First-principles data

Crystal & Case & Method & Remark & Result \\
\hline
unsupported 8-cation-layer (011) slab cleaved from ferroelectric o-HfO2 (Pca21) & c as polar axis, positive polar surface functionalized with OH⁻ and negative one with H⁺, areal density 1 per 37 Å² each & HSE06 on r²SCAN+rVV10 geometries & not checked against measurements & surface energy per unit area (mean of both faces, relative to the crystal and free H2O at 0 K) 1.13 J m⁻²; relative energy ΔE taking the bulk m-phase (P21/c) and isolated H2O at 0 K as zero 399.2 meV per cation; ΔE_bulk of the parent phase relative to the m-phase (P21/c) 72.4 meV per cation \\
unsupported 8-cation-layer (100) slab cleaved from ferroelectric o-ZrO2 (Pca21) & polar axis along c, 2 H2O adsorbed on each surface per 26 Å² cell & one-shot HSE06 on r²SCAN+rVV10 orbitals and geometries & the same calculation in r2SCAN+rVV10 missed its lab check & surface energy per unit area (mean of both faces, relative to the crystal and free H2O at 0 K) -0.01 J m⁻²; ΔE per adsorbed H2O with respect to the clean film (negative when adsorption is favored) -1.115 eV \\